PET-OMat-S (machine-learned potential) predicts that ScInN2 [P-3m1] has an energy of formation of -0.84 eV/atom.

LDA+SOC predicts that Mo3HfN4 [#164] (remark: doubtful: it includes the strain energy of another functional's geometry) has an energy of formation of -0.99 eV/atom.